{"compound": "initially clean Cu(111) after adsorption of 18.2 S atoms per nm²", "system": "A = 0.66 nm² per surface cell", "method": "r2SCAN+rVV10", "remark": "a rebuilt layer, which a real surface needn't reach; from a provisional projection", "mean ICOHP of the intact back bonds to Cu before the modification (surface Cu bonded to 1 S of the added atoms) [eV]": -0.83, "mean ICOHP of the intact back bonds to Cu after the modification (surface Cu bonded to 1 S of the added atoms) [eV]": -0.79}